Computed values

Compound & Symmetry & System & Functional & Remark & Maximum zone-center phonon frequency (no LO-TO splitting) [cm-1] \\
\hline
SrInN & P4/nmm & - & LDA & without LO-TO splitting & 614 \\
HgZnSeS & Cc & +2.4% uniaxial strain along [010] & r²SCAN & without LO-TO splitting & 301 \\